DFT results

Crystal	Symmetry	Functional	Result
RbSbF6	No. 148	r2SCAN	E_compound − E_competing phases -272 meV atom⁻¹
Zn3Cd4Tm2	No. 12	r2SCAN	E_compound − E_competing phases 4 meV atom⁻¹
BiK	No. 123	r2SCAN+rVV10	E_compound − E_competing phases 42 meV atom⁻¹; density of states at the Fermi level 0.34 per eV per atom
GeCl3	R-3	r2SCAN+D4	E_compound − E_competing phases 8 meV atom⁻¹
Ga2BePt2Si	No. 115	r2SCAN	E_compound − E_competing phases 47 meV atom⁻¹; density of states at the Fermi level 0.34 per eV per atom
AlScF6	No. 149	r2SCAN	E_compound − E_competing phases 27 meV atom⁻¹
YKGe4	No. 166	r2SCAN	E_compound − E_competing phases 12 meV atom⁻¹
NiAs-type BaO	No. 194	HSE06	E_compound − E_competing phases 23 meV atom⁻¹